Relaxed structures from a DFT study of Mg on Si's site at the Si core of the basal 30° Shockley partial in SiC (P63mc)

They can include metastable forms and reference structures, such as a clean host or a free molecule. Learned potentials proposed many of the starting structures, and made any amorphous part.

The defect in the dipole's cell (C448MgSi447), relaxed in r2SCAN:
896
Lattice="19.1785 -20.1684 -0.681 18.2296 20.1684 0.7312 0 0 12.3107" pbc="T T T"
C 20.717 -0.311 0.027
Si 11.869 0.265 0.049
Si 17.146 0.312 0.039
Si 20.82 -2.2 0.143
C 15.396 -0.33 0.092
C 17.28 -17.959 0.182
Si 20.838 -17.333 0.189
C 20.889 -15.442 0.243
C 20.898 -5.353 0.246
Si 19.105 -4.729 0.233
C 19.055 -2.833 0.165
C 24.446 -2.798 0.198
Si 15.491 -2.219 0.197
Si 26.232 -2.162 0.232
C 15.555 -15.434 0.276
Si 19.114 -14.81 0.253
C 19.142 -12.913 0.286
C 24.502 -12.928 0.312
Si 15.583 -12.288 0.321
Si 20.925 -12.291 0.288
C 15.594 -10.402 0.323
C 20.933 -10.399 0.301
Si 17.369 -9.772 0.301
Si 22.713 -9.765 0.323
C 17.363 -7.878 0.285
C 22.706 -7.863 0.318
Si 15.582 -7.26 0.3
Si 20.918 -7.246 0.286
C 15.563 -5.374 0.274
Si 13.781 -4.756 0.314
Si 24.475 -4.701 0.283
C 13.743 -2.862 0.278
Si 10.25 -2.318 0.338
C 13.806 -12.9 0.361
C 10.255 -10.393 0.428
C 26.288 -10.406 0.383
Si 12.034 -9.775 0.375
Si 28.071 -9.773 0.449
C 12.033 -7.89 0.357
Si 10.252 -7.285 0.418
Si 26.284 -7.22 0.391
C 10.249 -5.412 0.422
C 26.281 -5.307 0.36
C 28.067 -7.859 0.473
Si 8.479 -4.784 0.496
Si 29.893 -4.707 0.536
C 8.486 -2.905 0.535
C 31.671 -5.354 0.589
C 29.934 -2.806 0.591
Si 4.998 -2.222 0.648
Si 8.667 0.247 0.591
C 3.219 -2.845 0.661
Si 31.76 -2.207 0.675
C 5.074 -0.328 0.746
C 31.875 -0.334 0.813
Si 3.326 0.312 0.772
Si 35.424 0.321 0.826
Si 30.16 0.384 0.87
C 3.428 2.202 0.869
Si 7.051 2.786 0.936
Si 33.748 2.844 0.948
C 8.848 2.114 0.989
C 30.368 2.172 0.989
C 7.091 4.684 0.994
Si 5.303 5.337 0.961
Si 7.112 7.858 1.039
Si 10.698 5.295 1.122
Si 32.014 5.374 1.061
C 10.69 7.21 1.123
Mg 28.47 2.917 1.177
C 28.469 4.967 1.164
Si 26.723 5.435 1.25
C 26.682 7.32 1.24
Si 12.472 7.851 1.205
Si 28.485 7.889 1.175
C 12.464 9.752 1.214
Si 24.927 10.402 1.23
C 24.927 12.284 1.224
Si 12.472 12.919 1.243
C 25.002 2.258 1.341
C 12.497 4.683 1.26
C 23.181 4.755 1.333
Si 16.076 5.349 1.331
C 16.051 7.246 1.285
C 21.382 7.266 1.314
Si 17.827 7.876 1.307
Si 23.154 7.896 1.289
C 17.817 9.765 1.293
C 23.148 9.777 1.268
Si 14.249 10.388 1.26
Si 19.597 10.399 1.294
C 14.253 12.289 1.278
C 19.603 12.292 1.299
Si 17.828 12.914 1.306
Si 23.158 12.909 1.27
C 17.852 14.803 1.335
C 23.173 14.793 1.3
Si 16.081 15.435 1.332
Si 21.41 15.431 1.334
C 14.34 2.189 1.427
C 19.703 2.216 1.439
Si 12.524 2.785 1.356
Si 17.915 2.838 1.435
Si 23.221 2.871 1.388
C 17.864 4.726 1.364
Si 21.403 5.375 1.351
C 16.132 17.33 1.39
Si 17.923 17.963 1.409
Si 19.807 0.322 1.547
Si 25.095 0.379 1.482
C 18.005 19.857 1.487
C 18.061 -0.322 1.583
C 23.369 -0.297 1.55
Si 14.452 0.298 1.605
C 19.936 -17.96 1.713
Si 18.172 -17.329 1.73
C 16.395 -2.846 1.736
C 21.734 -2.822 1.703
Si 18.15 -2.21 1.692
Si 23.505 -2.186 1.703
C 12.664 -0.351 1.697
C 18.218 -15.439 1.786
Si 16.447 -14.805 1.815
Si 21.793 -14.816 1.792
C 16.473 -12.912 1.85
C 21.82 -12.917 1.825
Si 18.251 -12.29 1.83
Si 23.606 -12.296 1.848
C 18.261 -10.401 1.838
Si 20.038 -9.769 1.837
C 14.696 -7.878 1.847
C 20.031 -7.872 1.826
Si 18.247 -7.253 1.818
C 18.226 -5.364 1.783
C 23.581 -5.339 1.822
Si 16.441 -4.739 1.795
Si 21.781 -4.72 1.78
C 27.194 -2.747 1.834
Si 12.828 -2.234 1.81
Si 12.924 -12.269 1.914
C 12.931 -10.39 1.905
C 23.61 -10.398 1.868
Si 14.703 -9.769 1.865
Si 25.393 -9.765 1.913
C 25.387 -7.852 1.92
Si 12.913 -7.266 1.883
Si 23.596 -7.236 1.861
C 12.895 -5.378 1.868
Si 11.113 -4.758 1.945
Si 27.187 -4.675 1.909
Si 9.364 -9.774 1.975
C 9.361 -7.896 1.963
Si 7.589 -7.275 2.023
Si 28.966 -7.231 2.03
C 7.597 -5.399 2.045
C 28.973 -5.324 2.045
C 11.067 -2.831 1.952
Si 5.838 -4.75 2.104
Si 7.665 -2.259 2.116
Si 29.024 -2.171 2.119
Si 32.582 -4.728 2.153
C 5.876 -2.856 2.161
C 32.631 -2.835 2.217
Si 2.348 -2.209 2.211
C 7.827 -0.367 2.194
Si 34.431 -2.203 2.255
C 2.421 -0.314 2.288
Si 0.669 0.319 2.308
Si 6.026 0.287 2.275
C 29.161 -0.272 2.364
C 34.518 -0.309 2.351
Si 32.761 0.338 2.371
C 6.127 2.174 2.442
Si 4.345 2.819 2.425
C 32.871 2.222 2.495
Si 31.103 2.855 2.518
C 4.396 4.713 2.484
Si 9.781 2.726 2.619
C 9.792 4.645 2.625
C 31.124 4.751 2.602
Si 8.001 5.308 2.557
C 8.008 7.22 2.583
Si 29.358 5.43 2.67
C 29.385 7.316 2.72
Si 9.792 7.847 2.651
C 9.787 9.753 2.678
Si 11.569 10.389 2.744
Si 27.59 0.54 2.771
C 25.82 4.788 2.815
Si 13.395 5.328 2.801
C 13.375 7.23 2.76
C 24.037 7.284 2.83
Si 15.154 7.865 2.812
Si 25.812 7.913 2.781
C 15.143 9.758 2.806
C 20.485 9.771 2.832
C 25.811 9.787 2.765
Si 16.925 10.393 2.829
Si 22.262 10.403 2.812
C 11.569 12.297 2.768
C 16.931 12.29 2.84
C 22.267 12.291 2.812
Si 15.153 12.913 2.827
Si 20.495 12.915 2.839
C 11.607 2.135 2.898
C 22.351 2.23 2.947
C 27.492 2.262 2.911
Si 25.806 2.915 2.891
C 15.19 4.713 2.871
C 20.525 4.737 2.902
Si 18.743 5.362 2.896
Si 24.053 5.399 2.858
C 18.719 7.255 2.853
Si 20.492 7.886 2.85
C 15.177 14.804 2.856
C 20.516 14.801 2.868
Si 18.749 15.435 2.883
C 18.795 17.329 2.939
C 17.037 2.206 2.983
Si 15.238 2.824 2.955
Si 20.572 2.849 2.964
C 15.405 -0.334 3.137
C 20.702 -0.313 3.104
C 26.012 -0.296 3.059
Si 17.15 0.311 3.096
Si 22.445 0.338 3.066
C 19.051 -2.834 3.245
Si 20.814 -2.201 3.222
C 17.281 -17.956 3.262
Si 20.84 -17.333 3.264
C 20.89 -15.442 3.321
Si 19.115 -14.809 3.33
C 15.564 -5.375 3.349
C 20.896 -5.355 3.325
Si 19.103 -4.73 3.312
C 13.743 -2.866 3.335
C 24.434 -2.805 3.278
Si 15.492 -2.223 3.262
Si 26.216 -2.166 3.307
Si 11.793 0.254 3.298
C 15.556 -15.432 3.354
C 13.81 -12.901 3.438
C 19.142 -12.913 3.364
C 24.5 -12.925 3.389
Si 15.586 -12.288 3.397
Si 20.925 -12.291 3.365
C 15.594 -10.402 3.398
C 20.933 -10.399 3.379
Si 17.369 -9.772 3.378
Si 22.713 -9.766 3.401
C 12.033 -7.889 3.434
C 17.363 -7.879 3.361
C 22.706 -7.864 3.397
Si 15.583 -7.261 3.377
Si 20.917 -7.247 3.364
C 26.278 -5.308 3.44
Si 13.783 -4.758 3.386
Si 24.471 -4.705 3.363
C 10.254 -10.38 3.509
C 26.288 -10.406 3.461
Si 12.036 -9.772 3.45
Si 28.071 -9.772 3.527
Si 10.252 -7.286 3.486
Si 26.283 -7.22 3.47
C 10.248 -5.414 3.493
C 28.066 -7.859 3.551
Si 8.476 -4.79 3.585
Si 29.89 -4.699 3.615
C 8.475 -2.916 3.646
Si 10.229 -2.316 3.599
C 31.667 -5.35 3.667
C 3.22 -2.844 3.733
C 29.923 -2.791 3.67
Si 5 -2.221 3.717
Si 31.742 -2.188 3.752
C 5.084 -0.327 3.789
Si 3.33 0.312 3.829
Si 8.595 0.262 3.84
C 31.834 -0.292 3.893
Si 35.423 0.324 3.9
C 3.431 2.202 3.943
Si 30.096 0.385 3.974
Si 7.037 2.802 4.021
Si 33.752 2.849 4.025
Si 5.3 5.342 4.039
C 8.813 2.138 4.085
C 30.202 2.254 4.086
C 7.083 4.694 4.073
Si 32.016 5.375 4.13
Si 7.111 7.858 4.117
C 10.219 -0.506 4.161
C 28.484 4.812 4.245
Si 10.7 5.295 4.196
C 10.69 7.21 4.199
Si 28.473 2.946 4.255
C 12.503 4.688 4.331
Si 26.711 5.421 4.325
C 26.708 7.301 4.313
Si 12.473 7.851 4.283
Si 28.49 7.915 4.252
C 12.464 9.752 4.292
C 23.148 9.779 4.347
Si 14.248 10.389 4.338
Si 24.926 10.405 4.309
C 24.927 12.286 4.302
Si 12.47 12.921 4.322
Si 23.158 12.91 4.346
C 24.945 2.257 4.442
Si 12.537 2.795 4.428
C 17.862 4.725 4.443
C 23.172 4.756 4.413
Si 16.074 5.348 4.409
Si 21.399 5.377 4.429
C 16.051 7.245 4.363
C 21.38 7.267 4.393
Si 17.826 7.876 4.385
Si 23.151 7.899 4.368
C 17.817 9.765 4.371
Si 19.596 10.399 4.372
C 14.251 12.291 4.356
C 19.602 12.293 4.377
Si 17.827 12.915 4.384
C 17.852 14.804 4.413
C 23.173 14.794 4.373
Si 16.081 15.437 4.409
Si 21.41 15.432 4.409
C 14.357 2.191 4.499
C 19.701 2.215 4.519
Si 17.912 2.835 4.513
Si 23.194 2.871 4.479
C 16.132 17.332 4.467
Si 17.923 17.964 4.487
C 23.341 -0.299 4.616
Si 19.797 0.32 4.627
Si 25.068 0.371 4.557
C 18.003 19.858 4.565
C 18.043 -0.321 4.664
Si 14.538 0.297 4.668
C 19.94 -17.96 4.791
Si 18.175 -17.328 4.807
C 16.383 -2.842 4.815
C 21.727 -2.825 4.781
Si 18.143 -2.21 4.771
Si 23.494 -2.184 4.778
C 12.849 -0.366 4.754
C 18.219 -15.439 4.864
Si 16.448 -14.803 4.892
Si 21.79 -14.812 4.871
C 16.473 -12.91 4.928
C 21.818 -12.914 4.903
Si 18.252 -12.29 4.908
Si 23.606 -12.296 4.927
C 18.26 -10.401 4.916
C 23.61 -10.398 4.947
Si 14.707 -9.776 4.943
Si 20.038 -9.769 4.915
C 14.706 -7.892 4.925
C 20.03 -7.872 4.904
Si 18.245 -7.253 4.896
Si 23.596 -7.236 4.94
C 12.928 -5.417 4.946
C 18.222 -5.364 4.862
C 23.579 -5.341 4.901
Si 16.436 -4.738 4.874
Si 21.779 -4.721 4.858
C 27.189 -2.739 4.909
Si 12.874 -2.261 4.884
Si 12.926 -12.272 4.987
C 12.929 -10.393 4.983
Si 25.393 -9.764 4.991
C 9.364 -7.886 5.042
C 25.387 -7.852 4.999
Si 12.93 -7.285 4.961
Si 11.154 -4.837 5.019
Si 27.185 -4.668 4.987
C 11.168 -3.007 5.021
Si 9.365 -9.766 5.055
Si 7.587 -7.275 5.103
Si 28.965 -7.229 5.107
C 7.589 -5.403 5.126
C 28.972 -5.321 5.122
Si 5.828 -4.755 5.183
Si 32.581 -4.722 5.226
C 5.843 -2.869 5.241
Si 7.602 -2.251 5.198
Si 29.016 -2.148 5.208
C 32.63 -2.825 5.285
Si 2.355 -2.209 5.288
Si 34.431 -2.2 5.328
C 7.615 -0.357 5.295
C 2.439 -0.314 5.364
C 34.518 -0.305 5.42
Si 0.677 0.318 5.384
Si 5.929 0.303 5.366
Si 32.766 0.339 5.445
C 29.144 -0.253 5.477
C 6.103 2.188 5.522
Si 4.336 2.831 5.505
C 32.851 2.224 5.556
Si 31.101 2.875 5.62
C 4.39 4.72 5.562
Si 8.003 5.309 5.634
Si 9.8 2.739 5.687
C 9.797 4.652 5.702
C 31.128 4.758 5.681
C 8.008 7.221 5.661
Si 9.793 7.846 5.729
C 27.588 2.392 5.811
Si 29.373 5.431 5.759
C 13.373 7.228 5.839
C 29.378 7.304 5.779
C 9.787 9.753 5.755
C 25.814 9.783 5.839
Si 11.569 10.39 5.821
C 11.568 12.299 5.846
C 10.245 -0.515 5.9
Si 25.829 2.937 5.923
C 25.818 4.803 5.889
Si 13.393 5.325 5.882
Si 24.048 5.405 5.933
C 18.719 7.256 5.931
C 24.04 7.287 5.905
Si 15.153 7.865 5.889
Si 20.492 7.886 5.929
Si 25.818 7.908 5.857
C 15.142 9.758 5.883
C 20.484 9.772 5.91
Si 16.925 10.394 5.907
Si 22.262 10.404 5.89
C 16.93 12.291 5.918
C 22.267 12.293 5.89
Si 15.152 12.915 5.904
Si 20.495 12.916 5.916
C 15.176 14.807 5.932
C 20.517 14.803 5.945
C 11.638 2.154 5.958
C 22.34 2.229 6.034
Si 15.234 2.823 6.035
Si 20.566 2.849 6.047
C 15.188 4.712 5.952
C 20.523 4.737 5.981
Si 18.742 5.362 5.974
Si 18.75 15.437 5.96
C 18.798 17.331 6.015
C 25.944 -0.282 6.082
Si 22.445 0.337 6.142
Si 27.582 0.574 6.143
C 17.033 2.206 6.065
C 15.397 -0.33 6.248
C 20.702 -0.315 6.184
Si 11.869 0.265 6.205
Si 17.146 0.311 6.195
C 17.275 -17.956 6.333
Si 20.84 -17.332 6.343
C 19.05 -2.835 6.322
Si 20.813 -2.202 6.3
C 15.555 -15.432 6.43
C 20.89 -15.442 6.399
Si 19.115 -14.808 6.408
C 19.143 -12.913 6.442
Si 20.926 -12.291 6.444
C 17.363 -7.878 6.441
Si 20.917 -7.247 6.442
C 15.563 -5.375 6.43
C 20.896 -5.355 6.404
Si 19.103 -4.731 6.389
Si 24.47 -4.7 6.44
C 13.743 -2.862 6.434
C 24.429 -2.802 6.352
Si 15.492 -2.219 6.353
Si 26.204 -2.14 6.368
C 13.808 -12.9 6.516
C 24.502 -12.927 6.467
Si 15.586 -12.287 6.476
C 15.593 -10.402 6.479
C 20.933 -10.398 6.457
C 26.288 -10.405 6.539
Si 12.037 -9.773 6.531
Si 17.369 -9.772 6.456
Si 22.713 -9.765 6.479
C 12.033 -7.89 6.512
C 22.705 -7.863 6.475
Si 15.582 -7.261 6.455
Si 26.284 -7.217 6.548
C 26.278 -5.303 6.518
Si 13.782 -4.756 6.469
Si 10.25 -2.318 6.493
C 10.256 -10.386 6.584
Si 28.071 -9.771 6.604
C 28.066 -7.857 6.628
Si 10.252 -7.284 6.574
C 10.25 -5.411 6.578
C 31.671 -5.35 6.743
Si 8.479 -4.783 6.651
Si 29.894 -4.699 6.689
C 8.487 -2.905 6.69
C 29.936 -2.797 6.741
Si 8.667 0.247 6.746
C 3.219 -2.844 6.816
Si 4.998 -2.221 6.803
Si 31.753 -2.188 6.828
C 5.074 -0.327 6.901
Si 3.326 0.312 6.927
C 31.877 -0.294 6.967
Si 35.422 0.324 6.975
Si 30.146 0.361 7.037
C 3.429 2.202 7.024
C 8.848 2.114 7.144
Si 7.051 2.786 7.091
Si 33.745 2.849 7.1
C 7.091 4.684 7.149
Si 5.304 5.337 7.116
C 30.208 2.252 7.163
Si 32.02 5.379 7.216
Si 7.112 7.858 7.194
Si 28.487 2.994 7.3
C 28.496 4.843 7.32
Si 10.698 5.295 7.277
C 10.69 7.21 7.278
Si 28.49 7.908 7.33
C 12.497 4.683 7.415
Si 26.712 5.427 7.404
C 16.051 7.246 7.44
C 26.708 7.303 7.392
Si 12.472 7.851 7.361
Si 23.154 7.899 7.445
C 12.464 9.752 7.369
C 17.817 9.766 7.448
C 23.148 9.778 7.424
Si 14.248 10.389 7.416
Si 19.596 10.4 7.449
Si 24.926 10.401 7.386
C 14.252 12.291 7.434
C 24.927 12.283 7.38
Si 12.472 12.922 7.398
Si 23.158 12.909 7.426
C 24.992 2.256 7.495
Si 12.524 2.785 7.512
Si 23.216 2.869 7.546
C 17.862 4.726 7.52
C 23.179 4.754 7.489
Si 16.075 5.35 7.487
Si 21.401 5.375 7.507
C 21.382 7.266 7.47
Si 17.826 7.877 7.462
C 19.602 12.293 7.454
Si 17.827 12.915 7.461
C 17.851 14.805 7.489
C 23.173 14.793 7.455
Si 16.081 15.438 7.486
Si 21.41 15.431 7.49
C 16.13 17.334 7.542
Si 25.073 0.363 7.626
C 14.34 2.189 7.583
C 19.696 2.215 7.598
Si 17.911 2.837 7.592
Si 17.922 17.964 7.563
C 18.002 19.859 7.638
C 18.06 -0.323 7.742
C 23.347 -0.297 7.708
Si 19.806 0.321 7.707
Si 18.149 -2.211 7.849
Si 14.453 0.298 7.761
C 19.937 -17.96 7.865
Si 18.174 -17.328 7.881
C 18.218 -15.439 7.94
Si 21.793 -14.816 7.948
C 18.226 -5.365 7.94
Si 21.78 -4.72 7.936
C 16.394 -2.846 7.893
C 21.73 -2.823 7.86
Si 23.499 -2.183 7.858
C 12.664 -0.351 7.853
Si 16.448 -14.804 7.971
C 16.474 -12.911 8.005
C 21.82 -12.916 7.981
Si 18.252 -12.29 7.986
Si 23.606 -12.296 8.004
C 18.261 -10.401 7.994
C 23.61 -10.398 8.024
Si 14.702 -9.771 8.022
Si 20.038 -9.769 7.993
C 14.695 -7.879 8.003
C 20.031 -7.872 7.982
Si 12.913 -7.265 8.039
Si 18.247 -7.254 7.974
Si 23.597 -7.234 8.019
C 12.895 -5.378 8.024
C 23.581 -5.336 7.98
Si 16.44 -4.739 7.951
C 27.206 -2.72 7.979
Si 12.829 -2.234 7.965
Si 12.926 -12.273 8.068
C 12.929 -10.395 8.061
Si 9.364 -9.771 8.132
Si 25.393 -9.763 8.068
C 9.361 -7.895 8.118
C 25.387 -7.85 8.076
Si 11.114 -4.758 8.1
Si 27.191 -4.658 8.061
C 11.068 -2.831 8.107
Si 7.589 -7.274 8.178
Si 28.966 -7.228 8.184
C 7.597 -5.398 8.2
C 28.975 -5.32 8.198
Si 5.838 -4.749 8.259
Si 32.582 -4.724 8.304
C 5.876 -2.855 8.317
Si 7.665 -2.259 8.272
Si 29.054 -2.159 8.283
C 7.827 -0.367 8.35
C 32.633 -2.827 8.364
Si 2.348 -2.209 8.366
Si 34.434 -2.201 8.408
C 2.42 -0.314 8.442
Si 6.026 0.287 8.43
C 34.527 -0.307 8.503
Si 0.668 0.319 8.462
Si 32.775 0.334 8.532
Si 27.649 0.568 8.512
C 29.283 -0.29 8.578
C 6.127 2.174 8.597
C 32.857 2.221 8.632
Si 4.346 2.819 8.581
C 4.396 4.713 8.639
Si 31.108 2.87 8.705
Si 8.001 5.308 8.713
C 8.008 7.22 8.738
C 27.631 2.386 8.841
Si 9.781 2.726 8.775
C 9.791 4.645 8.78
C 31.131 4.755 8.761
Si 9.792 7.847 8.807
C 9.787 9.754 8.833
Si 29.375 5.427 8.854
C 13.375 7.23 8.916
C 29.379 7.302 8.859
Si 25.82 7.905 8.94
C 25.814 9.78 8.917
Si 11.569 10.39 8.898
C 11.569 12.298 8.922
Si 25.857 2.928 8.993
C 15.19 4.713 9.027
C 25.829 4.796 8.964
Si 13.395 5.328 8.956
Si 24.055 5.4 9.01
C 18.719 7.256 9.008
C 24.043 7.284 8.982
Si 15.153 7.865 8.967
Si 20.492 7.886 9.005
C 15.143 9.758 8.961
C 20.484 9.771 8.987
Si 16.925 10.394 8.984
Si 22.261 10.403 8.968
C 16.931 12.291 8.995
C 22.266 12.292 8.967
Si 15.153 12.914 8.982
Si 20.495 12.915 8.994
C 15.178 14.807 9.01
C 20.516 14.802 9.023
Si 18.749 15.436 9.038
C 11.607 2.135 9.054
C 17.035 2.206 9.14
C 22.345 2.229 9.1
Si 15.237 2.824 9.111
Si 20.568 2.849 9.119
C 20.524 4.737 9.058
Si 18.743 5.362 9.051
C 18.794 17.33 9.093
C 26.075 -0.24 9.191
Si 22.454 0.34 9.227
C 15.405 -0.334 9.293
C 20.709 -0.312 9.269
Si 17.15 0.311 9.254
C 17.285 -17.958 9.407
Si 20.839 -17.334 9.419
C 19.053 -2.834 9.402
C 24.452 -2.787 9.427
Si 15.492 -2.223 9.418
Si 20.817 -2.2 9.38
Si 26.24 -2.123 9.449
C 15.558 -15.434 9.508
C 20.89 -15.443 9.476
Si 19.115 -14.81 9.486
C 19.142 -12.914 9.519
C 24.5 -12.925 9.545
Si 20.925 -12.291 9.521
C 20.933 -10.399 9.534
Si 17.369 -9.772 9.534
C 17.363 -7.879 9.517
Si 15.582 -7.261 9.533
Si 20.917 -7.246 9.52
C 15.564 -5.375 9.504
C 20.897 -5.354 9.482
Si 13.783 -4.758 9.542
Si 19.104 -4.729 9.468
Si 24.479 -4.693 9.515
C 13.743 -2.866 9.491
Si 11.792 0.254 9.453
C 13.81 -12.902 9.593
Si 15.586 -12.288 9.553
C 15.594 -10.402 9.554
C 26.288 -10.405 9.616
Si 12.037 -9.772 9.608
Si 22.713 -9.766 9.556
C 12.033 -7.89 9.589
C 22.706 -7.863 9.553
Si 10.252 -7.286 9.642
Si 26.285 -7.216 9.623
C 10.248 -5.414 9.648
C 26.283 -5.302 9.591
C 10.255 -10.382 9.66
Si 28.071 -9.771 9.681
C 28.067 -7.858 9.705
Si 8.476 -4.79 9.74
C 31.673 -5.356 9.82
Si 29.897 -4.709 9.769
C 8.474 -2.916 9.801
C 29.942 -2.813 9.826
Si 10.229 -2.316 9.754
C 3.219 -2.844 9.888
Si 4.999 -2.221 9.872
Si 31.758 -2.192 9.912
C 5.083 -0.327 9.944
Si 3.329 0.311 9.984
Si 8.594 0.262 9.996
C 31.884 -0.3 10.06
Si 35.427 0.322 10.058
Si 30.15 0.36 10.108
C 3.43 2.201 10.098
C 8.813 2.138 10.24
C 30.23 2.238 10.242
Si 7.037 2.802 10.176
Si 33.758 2.846 10.176
C 7.083 4.694 10.228
Si 5.3 5.342 10.195
C 10.219 -0.506 10.316
Si 32.018 5.374 10.302
Si 7.111 7.858 10.272
Si 28.506 2.939 10.359
C 28.494 4.806 10.403
Si 10.7 5.295 10.351
C 10.69 7.21 10.354
Si 12.473 7.851 10.438
Si 28.492 7.913 10.41
C 12.464 9.752 10.447
C 12.503 4.688 10.486
Si 26.72 5.416 10.486
C 16.051 7.245 10.518
C 21.381 7.267 10.546
C 26.711 7.297 10.473
Si 17.827 7.876 10.54
Si 23.153 7.897 10.522
C 17.817 9.765 10.526
C 23.148 9.778 10.501
Si 14.249 10.388 10.493
Si 19.596 10.399 10.527
Si 24.926 10.404 10.462
C 14.253 12.289 10.511
C 19.603 12.292 10.532
C 24.928 12.285 10.455
Si 12.473 12.918 10.476
Si 17.828 12.914 10.539
Si 23.158 12.91 10.501
C 23.173 14.794 10.528
C 24.968 2.271 10.552
Si 12.537 2.795 10.583
Si 23.206 2.875 10.613
C 17.863 4.725 10.598
C 23.177 4.758 10.564
Si 16.075 5.348 10.565
Si 21.402 5.377 10.583
C 17.852 14.804 10.568
Si 16.082 15.436 10.564
Si 21.41 15.432 10.565
C 16.133 17.331 10.621
Si 17.923 17.963 10.642
Si 25.124 0.399 10.689
C 14.356 2.191 10.655
C 19.702 2.215 10.675
Si 17.913 2.836 10.67
C 18.006 19.857 10.72
C 18.045 -0.32 10.821
C 23.391 -0.291 10.782
Si 14.537 0.297 10.823
Si 19.8 0.321 10.785
C 19.939 -17.961 10.945
C 21.741 -2.819 10.936
Si 18.144 -2.209 10.927
Si 23.514 -2.179 10.933
C 12.848 -0.366 10.909
Si 18.173 -17.331 10.961
C 18.219 -15.44 11.019
Si 16.447 -14.806 11.05
Si 21.79 -14.812 11.026
C 18.223 -5.363 11.017
Si 16.436 -4.737 11.029
Si 21.785 -4.718 11.013
C 16.385 -2.842 10.971
Si 12.874 -2.261 11.039
C 16.472 -12.911 11.083
C 21.818 -12.914 11.058
Si 12.924 -12.27 11.142
Si 18.251 -12.29 11.064
Si 23.606 -12.296 11.082
C 12.932 -10.39 11.138
C 18.26 -10.401 11.071
C 23.61 -10.398 11.102
Si 14.707 -9.775 11.099
Si 20.038 -9.769 11.071
Si 25.393 -9.764 11.145
C 14.707 -7.891 11.08
C 20.03 -7.872 11.059
Si 12.93 -7.286 11.117
Si 18.245 -7.253 11.051
Si 23.598 -7.233 11.094
C 12.928 -5.417 11.101
C 23.585 -5.335 11.054
Si 27.189 -4.668 11.138
C 27.202 -2.736 11.063
Si 9.366 -9.77 11.211
C 9.364 -7.888 11.197
C 25.388 -7.85 11.152
Si 11.154 -4.837 11.174
C 11.168 -3.007 11.177
Si 7.588 -7.277 11.257
Si 28.966 -7.231 11.262
C 7.589 -5.404 11.281
C 28.974 -5.326 11.277
Si 5.828 -4.755 11.338
Si 32.584 -4.731 11.381
C 5.843 -2.869 11.396
C 32.638 -2.839 11.442
Si 7.602 -2.251 11.353
Si 2.355 -2.209 11.444
Si 29.038 -2.177 11.351
C 7.615 -0.357 11.45
Si 34.436 -2.204 11.487
C 2.439 -0.314 11.52
Si 0.677 0.317 11.541
Si 5.929 0.303 11.521
C 29.202 -0.293 11.6
C 34.533 -0.312 11.583
Si 32.783 0.331 11.611
C 6.102 2.188 11.677
C 32.885 2.217 11.697
C 27.515 2.253 11.744
Si 4.335 2.831 11.661
C 4.389 4.72 11.717
Si 9.8 2.739 11.842
Si 31.127 2.851 11.795
C 31.129 4.749 11.84
Si 8.003 5.309 11.79
C 8.008 7.221 11.816
Si 27.624 0.536 11.89
C 9.797 4.652 11.857
Si 29.361 5.423 11.945
C 29.387 7.312 11.922
Si 9.793 7.846 11.884
C 9.787 9.753 11.91
C 25.827 4.79 12.042
Si 13.393 5.325 12.037
C 13.373 7.228 11.994
Si 15.153 7.864 12.045
Si 25.815 7.912 12.017
C 15.143 9.757 12.039
C 25.813 9.787 11.991
Si 11.57 10.389 11.976
Si 22.263 10.403 12.045
C 11.569 12.297 12
C 22.268 12.293 12.045
C 10.245 -0.515 12.056
C 11.638 2.154 12.113
Si 25.838 2.921 12.058
C 15.189 4.712 12.107
C 20.527 4.736 12.134
Si 18.745 5.361 12.128
Si 24.057 5.398 12.086
C 18.72 7.255 12.086
C 24.039 7.283 12.058
Si 20.493 7.886 12.083
C 20.485 9.771 12.065
Si 16.925 10.393 12.062
C 16.932 12.289 12.073
Si 15.154 12.912 12.06
Si 20.496 12.915 12.071
C 15.179 14.803 12.088
C 20.518 14.802 12.1
Si 18.75 15.436 12.116
C 17.034 2.206 12.221
C 22.358 2.231 12.18
Si 15.234 2.823 12.191
Si 20.575 2.849 12.198
C 18.798 17.33 12.172
C 26.051 -0.279 12.311
Si 22.466 0.341 12.296
